Simulation summary

compound  space group  case  method  remark  Fermi-contact hyperfine coupling a for silicon-29 [MHz]  ²⁹Si anisotropic hyperfine parameter b (with A∥ = a + 2b) [MHz]
diamond cubic Si  Fd-3m  interstitial Al, charge +2, spin 1/2, about Td symmetry, nucleus: Si with 4 Si at 2.35 to 2.36 Å, 4.85 Å from the atom with the most spin, mean of 4 alike  HSE  the isotropic part lacks core polarization  -55.2  -6.44